Computed values

transition-state theory with Eckart tunneling on PW6B95-D3(BJ)//ωB97X-D3(BJ) (ωB97X-V for some structures) gives WBr5 + SiH3N(CH3)2 → W(N(CH3)2)Br4 + SiH3Br (ligand exchange, gas phase) (remark: not checked against measurements; overstated, as the saddle lies below the reactants; strong spin-orbit coupling is left out) a log10 of the rate constant in cm³ molecule⁻¹ s⁻¹ (100 °C, high-pressure limit) of -17.4, a log10 of the rate constant in cm³ molecule⁻¹ s⁻¹ (200 °C, high-pressure limit) of -17.3, a log10 of the rate constant in cm³ molecule⁻¹ s⁻¹ (300 °C, high-pressure limit) of -17.2 and a log10 of the rate constant in cm³ molecule⁻¹ s⁻¹ (400 °C, high-pressure limit) of -17.1.
r2SCAN meta-GGA predicts that W on Si's site at the C core of the Lomer edge dislocation in SiC (F-43m) (Burgers vector 1/2⟨110⟩, line along ⟨110⟩, glide plane (001), core structure: 5/7 ring, one defect per 12.3 Å of line) (remark: the crystal between the cell's cores is strongly sheared) has a distance from W to its nearest atom (at the core, charge +1) of 2.01 Å, a Löwdin charge of W (at the core, charge +1) of 1.22 e, a Hirshfeld moment of W (at the core, charge +1) of 0.71 μB, a distance of its best site from the core's centre (charge +1) of 3.1 Å and an excess Voronoi volume of its best site in the clean core (charge +1) of 19.8 %.
harmonic transition-state theory on RPBE//rev-vdW-DF2 predicts that adsorbed SiH3CH3 splitting into adsorbed CH3 and adsorbed SiH3 on the Si-terminated (10-12) facet of TaSi2, precovered with 7.9 CH3O nm⁻² (surface cell area 1.53 nm²) (remark: the surface itself rearranges; the layer rearranges into a lower form than its reference; an adsorbed state may be short-lived; it may split as it lands; the layer has a lower arrangement that the search missed; the barrier may be too high, as the path starts above the reactants' lowest state; counts from the reactant's rearranged layer; the top may be too high, as its layer is in a higher form than the reactant's; the search may have missed a lower arrangement of the layer; may include a further rebuilding of the surface; the reactant is unbound in this method, so this means little) has a log10 of the forward rate constant in s⁻¹ (200 °C) of -43.4, a log10 of the forward rate constant in s⁻¹ (300 °C) of -34.0 and a log10 of the forward rate constant in s⁻¹ (400 °C) of -27.5.
TASK predicts that an O vacancy near the interface of ZrO2/SiO2 on the (001) surface of Si (2.8 Å into amorphous ZrO2 from interface 3 (the second SiO2/ZrO2 interface), site bonded to 4 Zr) (remark: one site in one model; a metastable level in HSE06; the same calculation in HSE06 missed its lab check) has a transition level above valence band of Si (+1/0) of 0.26 eV.
r2SCAN+rVV10 gives the reaction N-H* + N-Zr(C5H5)(NMe2)2* → (N)2Zr(C5H5)(NMe2)* + HNMe2 (later ligand exchange; following N-H* + ZrCp(NMe2)3 → N-Zr(C5H5)(NMe2)2* + HNMe2; the grafted Zr is bonded to one NH of the surface) on β-Si3N4(0001) with 6.0 NH2 and 6.0 NH per nm² (1.50 nm² cell) (remark: not checked against measurements; may be largely strain) a reaction energy (to the separated products) of 0.40 eV, a reaction energy (to the adsorbed products, before desorption) of -0.05 eV and a desorption energy of the gaseous product of 0.46 eV.
HSE06 (partly with r2SCAN force constants) + T-matrix and Boltzmann transport predicts that Li_i in rutile SnO2 (P4_2/mnm, no. 136) (net charge +1 per defect, number density 1 x 10^20/cm^3, scattering by free charge carriers excluded) (remark: the same calculation in r2SCAN missed its lab check on dopants that give free carriers; the defect's scattering is probably a little low) has a mean phonon-defect scattering rate (1.5 THz) of 0.70 ns⁻¹, a mean phonon-defect scattering rate (2 THz) of 2.8 ns⁻¹, a mean phonon-defect scattering rate (3 THz) of 28 ns⁻¹, a mean phonon-defect scattering rate (4 THz) of 29 ns⁻¹, a mean phonon-defect scattering rate (6 THz) of 46 ns⁻¹ and a mean phonon-defect scattering rate (8 THz) of 58 ns⁻¹.
LAK on r2SCAN+rVV10 geometries gives phosphorus-doped γ-InSe, R3m, with P substituting for 3.12% of the Se atoms (5.3×10²⁰ /cm³) (bulk layered crystal, periodic neutral dopants, site beside 3 In (lower half of its layer, along z), undoped r2SCAN+rVV10 lattice, site symmetry 3m, no SOC) (remark: not checked against measurements; another form is close in energy, and other methods may prefer it) a shift of the valence band edge on doping (aligned at the host's cores) of 0.134 eV, a spectral weight kept by the valence band edge of 90 %, a share of the valence band edge on P of 8.8 %, a shift of the conduction band edge on doping (aligned at the host's cores) of 0.055 eV, a spectral weight kept by the conduction band edge of 99 % and a share of the conduction band edge on P of 1.0 %.
HSE06 hybrid DFT predicts that N on O's site next to Ta on Zr's site in monoclinic ZrO2 (P21/c) (in its lowest form at each charge) (remark: the pair may not be bound; not checked against measurements) has a relaxation volume (charge +3, Fermi level at the valence band top) of 0.3 Å³ and a relaxation volume (charge +3, Fermi level at the conduction band bottom) of -1.4 Å³.
RPBE on r2SCAN+rVV10 geometries predicts that single Pt atom on Se-deficient freestanding monolayer 1T-HfSe2, one Se atom removed from the top surface (remark: the same calculation in r2SCAN+rVV10 missed its lab check) has an energy relative to an adatom on the pristine sheet (at the transition state for passing through) of -0.23 eV.
DFT (PBEsol) predicts that the band of the Si-O stretch of OH bonded to Si (mixed with the bend of OH bonded to Si; motion of the slab's own bonds; 5 modes per cell) at the reacting site before the step O-H* + Hf(MeCp)2Me(OMe) → O-Hf(MeCp)Me(OMe)* + MeCpH on (101)-oriented alpha-cristobalite SiO2 with 4.9 Q3 Si-OH surface sites per nm² (cell area 1.6 nm²) has a mean length of the stretching bonds of 1.641 Å.
r2SCAN+rVV10 gives Ir(111)-O(2×2) at θ_O = 1/4 ML in fcc sites, after 23.6 nm⁻² of F adsorb (1.02 nm² surface cell) (remark: a rebuilt layer, which a real surface needn't reach; from a provisional projection) a mean ICOHP of the intact back bonds to Ir before the modification (surface Ir bonded to 1 F of the added atoms) of -1.46 eV and a mean ICOHP of the intact back bonds to Ir after the modification (surface Ir bonded to 1 F of the added atoms) of -1.53 eV.
RPBE//r2SCAN+rVV10 predicts that the reaction I(g) → I(surface) on initially bare Si(111), with adatoms and rest atoms (2×2), after adsorbing 7.8 I per nm² (1.53 nm² cell) (remark: r2SCAN+rVV10 missed its lab check on metals; a rebuilt layer, which a real surface needn't reach) has a mean reaction energy (from zero up to this coverage) of -2.05 eV.
rev-vdW-DF2 with spin-orbit coupling gives an AP-stacked bilayer of GaSe-structured InS with the AbbA BaaB stacking sequence (atomic planes listed from the bottom, A/B/C for anions and a/b/c for cations) (remark: not checked against measurements) a valence band maximum relative to the vacuum above (at 0.19 of the way from Γ to K) of -6.321 eV, a share of the valence band maximum on layer 1 from the bottom of 50 %, a share of the valence band maximum on layer 2 from the bottom of 50 %, a conduction band minimum relative to the vacuum above (at Γ) of -5.014 eV, a share of the conduction band minimum on layer 1 from the bottom of 50 % and a share of the conduction band minimum on layer 2 from the bottom of 50 %.
HSE06 hybrid DFT gives Mn_i in ZnSe (atoms exchanged with reservoirs of the pure elements) (remark: a lower state may be missing; a hybrid suits this metal reservoir poorly; not checked against measurements) a formation energy with Fermi level in mid gap of 0.44 eV, a most stable charge with Fermi level in mid gap of 2 e, a formation energy with Fermi level at valence band top (charge +2) of -1.98 eV and a formation energy with Fermi level at valence band top (charge +1) of 0.04 eV.
HSE06 on r2SCAN geometries gives Mo_Ga-doped α-Ga2O3 (R-3c) at 3.12% Ga-site occupancy (1.3×10^21 cm^-3) (non-SOC calculation, ordered array of neutral impurities, host at its undoped r2SCAN lattice constants) (remark: not checked against measurements; one dopant per cell can't show mixed charge states) a number of free carriers per dopant in the host's bands of 0.00.
r2SCAN meta-GGA gives the Zn_Ga–As_N complex in GaN (energetically preferred configuration in each charge state) (remark: the spin is unsure; not checked against measurements) a relaxation volume (charge +1, Fermi level at the valence band top) of 16.7 Å³, a relaxation volume (charge +1, Fermi level at the conduction band bottom) of 22.4 Å³, a slope of the formation energy with tensile biaxial strain in the (001) plane (charge +1, Fermi level at the valence band top) of -270 meV/%, a slope of the formation energy with tensile strain under uniaxial stress along [100] (charge +1, Fermi level at the valence band top, minimum over orientations) of -151 meV/% and a slope of the formation energy with tensile strain under uniaxial stress along [100] (charge +1, Fermi level at the valence band top, maximum over orientations) of -61 meV/%.